Computed values

compound; system; functional; Si-N Wiberg bond order (bond to the leaving group); intrinsic atomic orbital charge on the central Si [e]; intrinsic atomic orbital charge on the leaving N [e]; Si-F Wiberg bond order (forming bond)
the first transition state in the aqueous cleavage of the Si-N bond of Si(NHSiH3)(NH2)2-NH2 (a cluster model of silicon nitride) by F⁻ with NH4⁺; "3 further explicit waters, etchant at 1 mol/L, its parts already together, associative path; at this point: Si-F forms"; ωB97M-V/SMD//B3LYP-D4; 0.51; 1.75; -0.79; 0.15